compound & system & functional & remark & result \\
\hline
rhombohedral BaTiO$_{3}$ & Ta$_{i}$ center, Δμ$_{i}$ = 0 for all elements, relative to the elemental phases & r2SCAN with HSE06 band edges & a lower state may be missing; the guest may have taken a host atom's site; not checked against measurements & formation energy with the Fermi level at midgap -0.61 eV; stable charge state q at midgap E$_{F}$ 4 e \\
rock salt-type AlN:Zn,Ge (8.33% Zn, 8.33% Ge, relative to all cations) & fully relaxed Al$_{40}$Zn$_{4}$Ge$_{4}$N$_{48}$ supercell, one special quasi-random structure & HSE06 on r2SCAN+rVV10 geometries & not checked against measurements & ΔE$_{v}$ relative to wurtzite (anion alignment) 0.34 eV; shift of the conduction band minimum from its wurtzite-phase value, referenced to the anions 0.11 eV \\
β-Si3N4(0001) with 6.0 OH and 6.0 NH per nm² & band of the Si-O stretch of OH bonded to Si (mixed with the antisymmetric Si-N stretch of NH bonded to two Si; one mode per cell) at the reacting site after the step O-H* + HfCl4 → O-HfCl3* + HCl, 1.5 nm² cell & rev-vdW-DF2 & such values missed their lab check in r2SCAN+rVV10; the product may have lower forms & harm. freq. 864 cm⁻¹ \\
polar orthorhombic (Pca21) ZrO$_{2}$ with Sr on 6.25% of the cation sites and compensating vacancies on 3.12% of the O sites & -2% biaxial strain relative to the polar phase's (111) plane, lowest-energy orientation for this phase, one Zr$_{30}$Sr$_{2}$O$_{62}$ SQS cell & PBEsol & not checked against measurements & energy difference from the polar Pca2_1 film, E − E$_{film}$(Pca2_1) 0.0 meV per formula unit \\